Simulation summary

We ran SevenNet-l3i5 (machine-learned potential) on a Se-on-P substitution (Se_P) in cubic BaPtP (P213) (1 out of 16) and found that its substitution energy is -0.3 eV.